Computed values

formula  space group  method  Drude plasma energy ħω_p [eV]
As3P  R3m  r2SCAN, from the optical spectrum  2.42
As2NaSn2  R-3m  r2SCAN, from the optical spectrum  2.66